Simulation summary

| Crystal | Space group | System | Method | Remark | Result |
|---|---|---|---|---|---|
| (101)-oriented alpha-cristobalite SiO2 with 4.9 Q3 Si-OH surface sites per nm² | - | band of the bend of OH bonded to Hf and Si (mixed with the Si-O stretch of OH bonded to Si; bend of OH bonded to Si; the higher in wavenumber of 2 such; 2 modes per cell) at the reacting site before the step Hf-O-H* + ZrCl4 → Hf-O-ZrCl3* + HCl (earlier: HfCl4 binds at O-H and loses Cl as HCl, then H2O replaces the grafted group's Cl with OH, releasing HCl (three times)), cell covering 1.6 square nanometres | r2SCAN+rVV10 | such values missed their lab check in r2SCAN+rVV10 | intensity-weighted mean harmonic frequency 1004 cm^-1 |
| wurtzite AlN alloyed with Be and Ge at 12.5% and 12.5% of the cation sites, respectively | - | zero stress, single Al36Be6Ge6N48 SQS, lowest-energy unconstrained switching path found, 48 f.u. reversed | LDA | not checked against measurements | polarization switching barrier 83.5 meV per formula unit |
| zinc-blende boron arsenide | - | titanium-for-boron substitution, charge state -1, 2 unpaired electrons, off-site Ti resembling a vacancy-interstitial pair, free-carrier scattering neglected, defect concentration 1 × 10²⁰ cm⁻³ | HSE06 (partly with r2SCAN force constants) + T-matrix and Boltzmann transport | the same calculation in r2SCAN missed its lab check on dopants that give free carriers; leaves out scattering by the defect's spin or reorientation; from a small supercell, whose images affect the defect strongly | lattice thermal conductivity κ_L at 200 K 145 W/m·K; lattice thermal conductivity κ_L at 400 K 78.3 W/m·K; lattice thermal conductivity κ_L at 600 K 59.7 W/m·K |
| transition state of the gas-phase silylation Ir(acac)(cod) + SiH2Cl2 → Ir(SiHCl2)(cod) + Hacac | - | singlet path, step 1 of 2; Hacac: acetylacetone (enol), acac: acetylacetonate, cod: 1,5-cyclooctadiene | ωB97X-D3(BJ) | - | Ir–O distance (bond broken in the reaction) 2.05 Å; Ir-O Mayer bond order (bond broken by the reaction) 0.84; H–Si distance (bond broken in the reaction) 1.49 Å; H-Si Mayer bond order (bond broken by the reaction) 0.82; r(Ir–Si) for the bond made in the reaction 2.83 Å; Ir–Si Mayer BO (bond made in the reaction) 0.27 |
| amorphous HfO2 with 6.7 OH per nm² | - | C atom (in C4H10O3P; bonded to 2 H and 2 C; one of 2 alike) of reacted BuPO3H2 (split into C4H10O3P (on Hf) and H (on O)), coverage 0.42 per nm² | r2SCAN ΔSCF on r2SCAN+rVV10 geometries | not checked against measurements; one small patch, and a learned potential made the glass; other products may be lower | core-level C 1s binding-energy shift (relative to C bonded to 2 H and 2 C in gaseous BuPO3H2, a mean over 2 such atoms) -0.94 eV; initial-state part of the C 1s shift (relative to C bonded to 2 H and 2 C in gaseous BuPO3H2, a mean over 2 such atoms) -0.22 eV; final-state (screening) part of the C 1s shift (relative to C bonded to 2 H and 2 C in gaseous BuPO3H2, a mean over 2 such atoms) -0.72 eV |
| decomposition of CH3OH* to CH2OH* and H* on the Sc/Si-terminated (010) surface of ScSi indexed with c < a < b | - | - | harmonic transition-state theory on r2SCAN+rVV10//rev-vdW-DF2 | the same calculation in rev-vdW-DF2 missed its lab check on barriers | log10 of the forward rate coefficient in s⁻¹ at 200 °C 0.9; log10 of the forward rate coefficient in s⁻¹ at 300 °C 2.8; log10 of the forward rate coefficient in s⁻¹ at 400 °C 4.2; log10(k_rev/s⁻¹) at 300 °C, per site at unit coverages 1.3; log10 of the reactive sticking coefficient at 300 °C -4.6 |
| chlorine-doped Zn2SnO4 (P4122) with Cl substituting on 1.56% of O sites (7.7×10²⁰ cm⁻³) | - | periodic array of neutral dopants, site beside 3 Zn and 1 Sn, at the undoped r2SCAN lattice, no spin-orbit coupling | TASK on r2SCAN geometries | the same calculation in HSE06 missed its lab check | Burstein–Moss shift ΔE_BM (undoped host, rigid bands, same electron concentration) 0.881 eV; m*_opt (undoped host, rigid bands, same electron concentration) 0.416 m_e; unscreened ħω_p (undoped host, rigid bands, same electron concentration) 1.60 eV |
| Al2SbAs | P-4m2 | interstitial oxygen, chemically ordered alloy | HSE06 | not converged with the cell's size; a lower state may be missing; spin-orbit coupling matters here, and is left out; a charge may not be stable; this method missed its lab check | charge-state transition level (+1/0) referenced to the VBM 0.18 eV; charge-state transition level (+1/0) under the CBM 1.16 eV; charge-state transition level (0/−1) referenced to the VBM 0.34 eV; charge-state transition level (0/−1) under the CBM 1.00 eV |
| zinc-blende-type GaN alloyed with Sr and Si at cation fractions of 16.7% and 16.7%, respectively | - | stress-free, Ga32Sr8Si8N48 SQS supercell, one configuration | r²SCAN | the same calculation in HSE06 missed its lab check | theoretical band gap (counting any defect levels) 1.30 eV |
| reaction Al(N(CH3)2)(dmap)* → Al(dmap)* + N(CH3)2* on Al-terminated NiAl(100) | - | dmap: 1-dimethylamino-2-propoxide | harmonic transition-state theory on optB88-vdW//rev-vdW-DF2 | the same calculation in rev-vdW-DF2 missed its lab check on barriers | log10 of the forward rate coefficient in s⁻¹ at 200 °C 6.4; log10 of the forward rate coefficient in s⁻¹ at 300 °C 7.7; log10 of the forward rate coefficient in s⁻¹ at 400 °C 8.6; log10(k_rev/s⁻¹) at 300 °C, per site at unit coverages 6.1 |
| non-crystalline In–Ga–Zn oxide with [In]:[Ga]:[Zn] = 1:1:2 | - | O atom (bonded to 2 In and 2 Zn; 3.13 Å from the defect) at an O vacancy (charge +2; the missing O was bonded to 1 Ga and 3 Zn; nearest metals Zn at 2.2 Å, Zn at 2.3 Å, Zn at 2.3 Å, Ga at 2.7 Å and Zn at 3.2 Å) | r²SCAN | such values missed their lab check; a learned potential made the glass | C_Q (e²qQ/h) of ¹⁷O 2.13 MHz; EFG asymmetry parameter η 0.81 |
| an O vacancy near the interface of orthorhombic HfO2(100) on amorphous SiO2 | - | 4.5 Å into the orthorhombic HfO2 from interface 1, at a site bonded to 3 Hf | HISS | one site in one model; a nearby site is lower; a lower state of another sort isn't counted; the same calculation in HSE06 missed its lab check | position of the +2/+1 level above the valence-band top of orthorhombic HfO2 4.61 eV |
| GaAl3P4 | P-43m | germanium-for-gallium substitution, chemically ordered alloy | HSE06 | this method missed its lab check on levels | luminescence band width at 300 K for capture of a hole by the defect with charge 0 0.22 eV |
| bare NiO(100) surface | - | reaction Ni* + 2 HCl(g) + TMEDA(g) → Ni vacancy holding 2 H + NiCl2(TMEDA)(g) (TMEDA = tetramethylethylenediamine) at a top Ni atom (originally bonded to 5 O), simulation cell with a 1.38 nm² cross-section parallel to the surface | HSE06-D3(BJ)//r2SCAN+rVV10 | not checked against measurements | ΔE_rxn per atom removed (overall reaction) -1.65 eV |
| step H2O* + I* → HI* + OH* on θ-CuAl2(101) terminated by Al/Cu | - | - | harmonic transition-state theory on r2SCAN+rVV10//rev-vdW-DF2 | the same calculation in rev-vdW-DF2 missed its lab check on barriers | log10 k_fwd (s⁻¹ per site, unit coverages) at 200 °C 3.3; log10 k_fwd (s⁻¹ per site, unit coverages) at 300 °C 4.9; log10 k_fwd (s⁻¹ per site, unit coverages) at 400 °C 6.0; log10(k_rev/s⁻¹) at 300 °C, per site at unit coverages 11.4 |
| beta-Ga2O3 | C2/m | C on O's site next to Cl on O's site, charge 0, spin 1/2, on the O site with 3 Ga at a mean 1.91 Å and the O site with 4 Ga at a mean 2.01 Å, about Cs symmetry | PBEsol on HSE06 geometries | this charge is never the stable one | total spin-up minus spin-down population of the C atoms 0.60 electrons; total spin-up minus spin-down population of the Cl atoms 0.01 electrons; total spin-up minus spin-down population of the Ga atoms 0.11 electrons; total spin-up minus spin-down population of the O atoms 0.27 electrons |
| non-crystalline Ga-Zn oxide of metal composition Ga:Zn = 1:1 | - | O atom (bonded to 3 Ga and 1 Zn; 3.44 Å from the defect) at an O vacancy (charge 0; the missing O was bonded to 1 Ga and 3 Zn; nearest metals Zn at 1.5 Å, Zn at 1.6 Å, Zn at 1.9 Å, Ga at 1.9 Å and Zn at 3.7 Å) | HSE06 on r2SCAN geometries | such values missed their lab check; a learned potential made the glass | C_Q (e²qQ/h) of ¹⁷O -3.10 MHz |
| gaseous TaF4(NCO) | - | name: tetrafluoro(isocyanato)tantalum | binary-encounter-Bethe (BEB) theory on G0W0 levels//ωB97X-D3(BJ) | not checked against measurements | k_iz (Maxwellian, T_e = 2 eV) 5.3e-17 m³/s; k_iz (Maxwellian, T_e = 3 eV) 7.5e-16 m³/s; k_iz (Maxwellian, T_e = 5 eV) 7.7e-15 m³/s; k_iz (Maxwellian, T_e = 10 eV) 5.7e-14 m³/s |
| fcc Cu Σ7 (111) twist boundary with Ti | - | 0.86 at/nm² of solute | r²SCAN | this method missed its lab check | lowest segregation energy E_seg,min with respect to the most stable solute site in bulk Cu (negative if bound) -0.22 eV |
| non-crystalline In-Zn oxide of metal composition In:Zn = 1:2 | - | O atom (bonded to 1 In and 3 Zn; 3.40 Å from the defect) at an O vacancy with one H 2.6 Å away (charge -1; as H on metal; the missing O was bonded to 2 In and 1 Zn; the metals nearest to the vacant site are Zn at 1.7 Å, In at 1.7 Å, In at 1.9 Å, In at 3.2 Å and Zn at 3.7 Å) | r²SCAN | not checked against measurements; a learned potential made the glass; metals trap two of the electrons, and in HSE06 such forms are almost never as stable as charge +1; without the cell's charged background, about 0.2 eV higher per unit of positive charge; with the core hole its sign may differ | initial-state O 1s core-level binding energy shift relative to the O average in the defect-free film -0.09 eV; initial-state O 1s core-level binding energy shift relative to the same atom in the defect-free structure 0.03 eV |
| non-crystalline In–Ga–Zn oxide with [In]:[Ga]:[Zn] = 1:1:4 | - | Zn atom (bonded to 4 O at 1.93 to 2.01 Å), quenched structure 6, no defects | r2SCAN with semicore states | such values missed their lab check; a learned potential made the glass | C_Q(⁶⁷Zn) 15.4 MHz |
| nickel monosilicide | Pnma | hafnium-for-silicon substitution | r²SCAN | not checked against measurements | Hf impurity formation energy, referenced to bulk Hf and bulk Si 0.74 eV |
| non-crystalline In-Ga oxide of metal composition In:Ga = 1:5 | - | O atom (bonded to 1 In and 2 Ga; 3.67 Å from the defect) at an O vacancy holding one H (charge +1; as H on metal; the missing O was bonded to 1 In and 2 Ga; nearest metals Ga at 1.6 Å, In at 2.3 Å, Ga at 2.7 Å, Ga at 2.9 Å and Ga at 3.2 Å) | HSE06 on r2SCAN geometries | such values missed their lab check; a learned potential made the glass; includes a lasting rearrangement of the glass | C_Q (e²qQ/h) of ¹⁷O 6.83 MHz |
| α-aluminium oxide | - | interstitial nickel, charge +3, spin 1/2, about Ci symmetry, nucleus: O with 4 Al at 1.84 to 1.99 Å, 4.63 Å from the atom with the most spin, mean of 2 alike | r2SCAN on HSE06 geometries | - | nuclear quadrupole coupling constant of ¹⁷O 2.26 MHz; Voronoi atomic spin population ρ 0.005 electrons |